Computed values

Ni1 Si4 Zr1 (R3̄m) was studied in DFT (PBEsol), where its E_f equals -0.5 eV per atom.
Al1 Ni1 (P2₁3) was studied in DFT (PBE), where its E_f equals -0.6 eV per atom. Measurements on Al1 Ni1 (Pm-3m) find a formation enthalpy of -118 kJ/mol (ordered).